ωB97M-V/SMD//B3LYP-D4 with 12 explicit outer waters predicts that the aqueous equilibrium [Zr(OH)2(H2O)6]²⁺ + C9H7NO ⇌ [Zr(C9H6NO)(OH)(H2O)4]²⁺ + 3 H2O (ligand, in any protonation state: 8-hydroxyquinolinate) (remark: not checked against measurements, and ωB97M-V/SMD's mean absolute error on binding constants is 2.5 log units) has a logarithmic equilibrium constant log K at 25 °C of 5.9 and a standard Gibbs energy of reaction (Δ_rG°) at 25 °C of -33.7 kJ/mol.
ωB97M-V/SMD//B3LYP-D4 with 12 explicit outer waters plus a DLPNO-CCSD(T) correction found without them predicts that the reaction [WO4]²⁻ + C4H6O5 ⇌ [WO2(C4H3O5)(OH)]²⁻ + H2O in aqueous solution (ligand, in any protonation state: L-malate) (remark: not checked against measurements, and ωB97M-V/SMD's mean absolute error on binding constants is 2.5 log units) has a logarithmic equilibrium constant log K at 25 °C of 6.6.
LC-ωPBE-D3(BJ)/SMD//B3LYP-D4 with no outer waters predicts that the aqueous equilibrium [CrO2(OH)2] + H3PO4 ⇌ [CrO3(H3PO4)] + H2O (ligand, in any protonation state: phosphate) (remark: not checked against measurements, and ωB97M-V/SMD's mean absolute error on binding constants is 9.3 log units) has a logarithmic equilibrium constant log K at 25 °C of -0.7.
r2SCAN-D4/SMD//B3LYP-D4 with 12 explicit outer waters predicts that the aqueous equilibrium [Ge(OH)4] + C6H5NO2 ⇌ [Ge(C6H4NO2)(OH)3(H2O)] (ligand, in any protonation state: picolinate) (remark: not checked against measurements, and ωB97M-V/SMD's mean absolute error on binding constants is 2.5 log units) has a logarithmic equilibrium constant log K at 25 °C of 3.6.
PBE0-D3(BJ)/SMD//B3LYP-D4 with no outer waters gives the aqueous equilibrium [TaO(OH)3(H2O)2] + C7H6O3 ⇌ [Ta(C7H4O3)(OH)3(H2O)] + 2 H2O (ligand, in any protonation state: salicylate) (remark: not checked against measurements, and ωB97M-V/SMD's mean absolute error on binding constants is 9.3 log units) a logarithmic equilibrium constant log K at 25 °C of 8.3.
ωB97M-V/SMD//B3LYP-D4 with no outer waters predicts that the aqueous equilibrium [Ge(OH)6]²⁻ + C9H7NO ⇌ [Ge(C9H6NO)(OH)5]²⁻ + H2O (ligand, in any protonation state: 8-hydroxyquinolinate) (remark: not checked against measurements, and ωB97M-V/SMD's mean absolute error on binding constants is 9.3 log units) has a logarithmic equilibrium constant log K at 25 °C of -0.1 and a standard Gibbs energy of reaction (Δ_rG°) at 25 °C of 0.3 kJ/mol.
LC-ωPBE-D3(BJ)/SMD//B3LYP-D4 with no outer waters predicts that the uptake of one C2H2O4 by aqueous [TeO(C2O4)(OH)3]⁻ to form [TeO(C2HO4)2(OH)3]⁻ (ligand, in any protonation state: oxalate) (remark: not checked against measurements, and ωB97M-V/SMD's mean absolute error on binding constants is 9.3 log units) has a logarithmic equilibrium constant log K at 25 °C of -9.5.
ωB97M-V/C-PCM//B3LYP-D4 with no outer waters predicts that [Hf(OH)2(H2O)6]²⁺ + C6H6O3 = [Hf(C6H5O3)(OH)(H2O)4]²⁺ + 3 H2O (aqueous) (ligand, in any protonation state: maltolate) (remark: not checked against measurements, and ωB97M-V/SMD's mean absolute error on binding constants is 9.3 log units) has a logarithmic equilibrium constant log K at 25 °C of 12.8.
ωB97M-V/SMD//B3LYP-D4 with 12 explicit outer waters gives the formation of [Ge(C6H4O2)2(OH)(H2O)]⁻ and H2O from [Ge(C6H4O2)(OH)3]⁻ and C6H6O2 in aqueous media (ligand, in any protonation state: catecholate) (remark: not checked against measurements, and ωB97M-V/SMD's mean absolute error on binding constants is 2.5 log units) a logarithmic equilibrium constant log K at 25 °C of 7.1 and a standard Gibbs energy of reaction (Δ_rG°) at 25 °C of -40.3 kJ/mol.
LC-ωPBE-D3(BJ)/SMD//B3LYP-D4 with no outer waters predicts that the reaction [Hf(OH)6]²⁻ + C6H5NO2 ⇌ [Hf(C6H4NO2)(OH)5]²⁻ + H2O in aqueous solution (ligand, in any protonation state: picolinate) (remark: not checked against measurements, and ωB97M-V/SMD's mean absolute error on binding constants is 9.3 log units) has a logarithmic equilibrium constant log K at 25 °C of 5.5.
r2SCAN-D4/SMD//B3LYP-D4 with 12 explicit outer waters gives the reaction [Sb(OH)6]⁻(aq) + C6H8O7(aq) ⇌ [Sb(C6H5O7)(OH)3]⁻(aq) + 3 H2O (ligand, in any protonation state: citrate) (remark: not checked against measurements, and ωB97M-V/SMD's mean absolute error on binding constants is 2.5 log units) a logarithmic equilibrium constant log K at 25 °C of 5.7.
ωB97M-V/SMD//B3LYP-D4 with no outer waters predicts that the aqueous speciation reaction [Hf(OH)4(H2O)2] + C8H6O4 = [Hf(C8H4O4)(OH)2(H2O)3] + H2O (ligand, in any protonation state: phthalate) (remark: not checked against measurements, and ωB97M-V/SMD's mean absolute error on binding constants is 9.3 log units) has a logarithmic equilibrium constant log K at 25 °C of 7.8 and a standard Gibbs energy of reaction (Δ_rG°) at 25 °C of -44.5 kJ/mol.